Calculated properties

[rVV10] ZrTiSn2S8 (space group P2/m), Br on the S site (next to 2 Sn and 1 Ti), on 1 of 16 sublattice sites: DOS near EF (about ±0.4 eV) = 0.175 states/eV per atom
[PBEsol] FeAg3F7 (space group Cmmm), Br on the F site (2-fold site), dopant: Br, 3.57% (remark: not the ground state): DOS near EF (about ±0.4 eV) = 0.561 states/eV per atom, spin polarization near EF = 16.25 %, total spin magnetic moment of the cell = 16.08 μ_B, maximum local spin moment = 3.914 μ_B
[r2SCAN+SOC] HfTaV2Ge2 (space group P4mm), neutral antisite Hf on the vanadium sublattice, supercell size: 24 atoms, reference: pure elements (remark: doubtful: it includes the strain energy of another functional's geometry): formation enthalpy = 0.64 eV
[r²SCAN] Si2CGe (space group C2/m), (010) surface, 8.8 Å film (remark: doubtful: it includes the strain energy of another functional's geometry): γ_surf = 1.06 J/m2
[r²SCAN] Ga8P3As4Sb (space group Pm), Se on the As site (site 2 of 4), on 1 of 8 sublattice sites: cell length a = 6.939 angstrom, cell parameter along the b axis = 4.022 angstrom, unit-cell edge length c = 13.25 angstrom, mean distance between the dopant and its 4 nearest neighbours = 2.568 angstrom, atomic volume change ΔΩ/Ω0 = 1.308 %
[r2SCAN+D3(BJ)] HfSn2S4Se2 (space group C2/m): cell length a = 19.22 angstrom, cell parameter along the b axis = 3.699 angstrom, unit-cell edge length c = 6.083 angstrom, mass density = 5.394 g/cm3, mean nearest-neighbour distance = 2.594 angstrom, angle β between the conventional lattice vectors a and c = 91.33 °
[TM] Cd2BiSbO6 (space group R3): CBM effective mass = 0.76 m₀
[PBEsol] Sr2Bi2O2Te3 (space group C2/m), (010) surface, 8.5 Å film: γ_surf = 0.53 J/m2
[r²SCAN] Sr3IrN3 (0001) (space group P63/m), 10.5-Å-thick slab: γ_surf = 0.72 J/m2
[r2SCAN+SOC] Sr2PtI (1 0 0) (space group P21/m), 12.3-Å-thick slab: electron work function = 2.19 eV
[r²SCAN] Pd2Au6Al (space group C2/m): lowest q = 0 optical phonon frequency ν_opt (minus sign if imaginary) = 19.58 cm-1
[PBEsol+DMFT] beta-GaSe (space group P63/mmc), Cr on the Ga site, on 1 of 16 sublattice sites: long-time d-shell moment in the paramagnet (maximum over sites) = 3.753 μ_B, maximum instantaneous local moment of a d shell = 3.931 μ_B